DFT results

compound & symmetry & case & method & remark & result \\
\hline
self-trapped holes (a peroxide at charge +2) in amorphous In-Ga-Zn oxide (In:Ga:Zn = 4:2:3) & - & on atoms within a few Å of an O site at the top of the valence band, originally bonded to Zn at 1.91 Å, In at 2.11 Å, In at 2.12 Å & HSE06 (relaxed in HSE06) & a learned potential made the glass; not checked against measurements, and a related check on crystals missed; one site in one model & effective correlation energy U_eff -0.14 eV \\
amorphous Si3N4 with 4.3 NH2 and 4.3 NH per nm² & - & full inhibitor layer of phenol (bound by phenol → C6H5O* + H*, opening a bond of the surface), 1.16 nm² cell, 1.7 molecules per nm² & r²SCAN+rVV10 & one patch of a glass that a learned potential made; sensitive to the site; the slab has a lower form & mean d(O-Si) of the bonds to the surface 1.67 angstrom; mean Bader charge summed over the atoms of a molecule's largest adsorbed fragment -0.86 e; Δμ_z of the cell relative to the uninhibited surface, with z along the outward normal and positive meaning positive end outward -0.17 e Å \\
CHOH on Mo(321) & - & - & rev-vdW-DF2 & - & net atoms-in-molecules (AIM) charge of the adsorbate -0.78 e; ΔΦ (after minus before adsorption) at one adsorbate per 1.11 nm² 0.01 eV; wavenumber of the stiffest harmonic adsorbate mode 3187 cm-1 \\
Ru(0001) (clean surface) & - & tetrakis(ethylmethylamido)hafnium adsorbed on a full inhibitor layer of (dimethylamino)trimethylsilane (bound by SiMe3(NMe2) → SiC5H14N* + ½ H2; 1.9 per nm²), less one molecule per cell,, simulation cell cross-section 1.57 nm² & r²SCAN+rVV10 & not checked against measurements; the inhibitors move aside, over an unknown barrier & E_ads of the molecule (negative = bound) -2.83 eV \\
orthorhombic disilicon dinitride oxide & Cmc2_1 & H interstitial neighboring the H interstitial (H_i–H_i), charge-state-specific ground-state geometry & DD-r²SCAN & the pair may not be bound; not checked against measurements & lowest principal value of the force dipole tensor at defect charge q = +2, Fermi level at the top of the valence band (positive when it dilates the crystal) -6.1 eV; elastic dipole tensor, middle principal component, q = +2, E_F at VBM, positive if the defect expands the lattice -5.6 eV; P_1 in the +2 charge state for E_F = E_v (elastic dipole principal values ordered P_1 ≥ P_2 ≥ P_3, positive for dilatation of the crystal) -3.9 eV \\
monoclinic IGZO & P2/m & W substitutional on In neighboring a vacancy on the Zn sublattice (W_In–V_Zn), ordered cation arrangement, most stable geometry at each charge q & r²SCAN & not checked against measurements & lowest principal value of the force dipole tensor at defect charge q = +1, Fermi level at the top of the valence band (positive when it dilates the crystal) -9.0 eV; elastic dipole tensor, middle principal component, q = +1, E_F at VBM, positive if the defect expands the lattice -1.9 eV; P_1 in the +1 charge state for E_F = E_v (elastic dipole principal values ordered P_1 ≥ P_2 ≥ P_3, positive for dilatation of the crystal) -1.0 eV \\
gaseous indium trichloride (InCl3) & - & Cl atom (bonded to In; one of 3 alike), molecule in vacuo & r²SCAN+rVV10 & - & bond distance R(Cl–In) 2.30 angstrom \\
Ru(dmbd)(CO)2 adsorbed on Al-terminated RuAl(100) & - & dmbd: 2,3-dimethylbutadiene & r²SCAN+rVV10//rev-vdW-DF2 & the same calculation in rev-vdW-DF2 missed its lab check & formation energy relative to Ru(s), CH4(g), H2O(g) and H2(g) 8.13 eV \\
reaction Ti(C6H6)2(g) + 3 Al(CH3)3(g) + 9/2 H2(g) → Al3Ti(s) + 2 C6H6(g) + 9 CH4(g) & - & - & CCSD(T) with measured sublimation enthalpies and rev-vdW-DF2's formation energy of the solid & - & enthalpy change of the reaction at 298 K -6.66 eV \\
cubic silicon & Fd-3m & uniaxial tension along [111] superimposed on a constant hydrostatic tensile stress of 2 GPa, other stress components relaxed, stress and strain relative to the hydrostatic state & r²SCAN & - & d(Si–Si) (most elongated Si–Si bond, tensile strain ε = 12.5%) 2.631 angstrom; d(Si–Si) (most elongated Si–Si bond, tensile strain ε = 15%) 2.703 angstrom; d(Si–Si) (most elongated Si–Si bond, tensile strain ε = 17.5%) 2.784 angstrom; d(Si–Si) (most elongated Si–Si bond, tensile strain ε = 20%) 2.871 angstrom \\
the first transition state in the aqueous oxidation of the Ga-P bond of Ga(OH)2(H2O)-PH2 (a cluster model of GaP) by H2O2 with H3O⁺ & - & 3 further explicit waters, etchant at 1 mol/L, its parts already together, multistep oxidation; at this point: P-O forms, O-O breaks and 2 H transfers & ωB97M-V/SMD//B3LYP-D4 & probably too high, as this functional overestimates saddles with a long O-O bond & Ga-P WBO (bond to leaving group) 0.93; central Ga atomic charge (IAO) 1.15 e; intrinsic atomic orbital (IAO) charge of the departing phosphorus 0.04 e \\
monoclinic HfO2 & P21/c & Ti on Hf's site next to interstitial N, charge +3, C1 symmetry & r²SCAN & the structure may be metastable in r2SCAN & mean N–O distance over 3 neighbors of the defect N atom in a 96-site cell 1.425 angstrom; total spin moment m_spin 0 μB \\